Compound & Space group & Case & Method & Cell volume per atom [Å3/atom] \\
\hline
ordered CdBeS1.5Se0.5 & R3m, rhombohedral & uniaxially strained by -1.5% along [1-100] & DFT-PBEsol & 19.7 \\
NbSi2C3 & Imm2, orthorhombic & - & BEEF-vdW & 11.7 \\